MgAg$_5$Zn (P4/mmm, No. 123) by r2SCAN => compression modulus 85 GPa
SrPd$_4$Ag$_8$ (I4/mmm, No. 139) by r2SCAN => main component V$_{zz}$ of the EFG tensor at Sr 1.25 ×10²¹ V/m², asymmetry parameter of the electric field gradient at Sr 0.00, magnitude of the Sr quadrupole coupling constant 9.23 MHz, highest-frequency Sr NQR line 1.54 MHz, main component V$_{zz}$ of the EFG tensor at Pd -5.32 ×10²¹ V/m², asymmetry parameter of the electric field gradient at Pd 0.85
RhAu$_6$Zn$_{12}$ (R-3m, No. 166) by r2SCAN => hyperbolic spectral bandwidth Δ(ħω) 0.00 eV, average imaginary part of the interband relative permittivity (800–2500 nm) 52
Hf$_7$B$_6$CN$_2$ (Cmmm, No. 65) by r2SCAN => R at λ = 450 nm 52 %, R at λ = 550 nm 47 %, R at λ = 633 nm 48 %, R at λ = 650 nm 50 %
SbPO4 (Pnma) by r2SCAN+rVV10 => electron effective mass along the c axis 1.2 mₑ, electron effective mass along [100] 2.1 mₑ, effective mass of electrons along the crystallographic b axis 2.5 mₑ
Nb$_3$SCl$_7$ (P3m1, No. 156) by r2SCAN+rVV10 shifted to the HSE06 gap => index of refraction at 589 nm for light polarized perpendicular to the c-axis 2.18, index of refraction along c at a wavelength of 589 nm 2.53
LaRu$_2$SiAs (I4mm, No. 107) by r2SCAN (remark: metallic, and in good metals electrons carry most of the heat) => carrier thermal conductivity at room temperature according to the Wiedemann–Franz law 29 W/m-K, B/G ratio 1.54, compressional wave velocity 5.44 km/s, transverse wave speed c$_T$ 3.21 km/s, Debye sound velocity v$_D$ 3.55 km/s, θ$_D$ 402 K, κ$_{ph}$,min 0.95 W/m-K
C$_{14}$H$_{20}$N$_2$O$_2$ (P2$_1$/c, No. 14) by r2SCAN+rVV10 => energy offset between the first and second valence bands 0.00 eV
Ce$_2$RuAl (P6$_3$cm, No. 185) by r2SCAN => n(Al 3p) per atom summed over filled states 1.9, aluminum 3p band centre (filled states only, Fermi level at zero) -1.94 eV
NiCu5Al6 (Cmmm) by r2SCAN => average net Bader charge per Ni atom -2.04 e, average net Bader charge per Cu atom -1.51 e, average net Bader charge per Al atom 1.60 e
Mg$_2$RhIr (Fm-3m, No. 225) by r2SCAN => imaginary part of the interband dielectric function at 3 eV 8.5, imaginary part of the interband dielectric function at 5 eV 5.4
CsRb2TcBr8 (P2/m) by r2SCAN+rVV10 => n(Br 4p) per atom summed over filled states 5.4, bromine 4p band centre (filled states only, Fermi level at zero) -2.45 eV
MgCr$_2$Te$_4$ (Fd-3m, No. 227) by r2SCAN+rVV10 => Curie point 176 K, mean-field transition temperature T$_{MF}$ 340 K, Curie-Weiss temperature θ$_{CW}$ 340 K, magnon band width 94 meV
AcSnSbO$_6$ (P-31c, No. 163) by r2SCAN shifted to the HSE06 gap => n(0) 1.85, electronic contribution to the dielectric constant 3.41, index of refraction n for 589 nm light 1.87, static electronic birefringence 0.023, birefringence at 589 nm 0.024, Abbe coefficient 46
NdTmH2Br4 (P-6m2) by r2SCAN+rVV10 => average electron effective mass 2.70 mₑ
BaLaON (R3m, No. 160) by r2SCAN => average electron effective mass 0.66 mₑ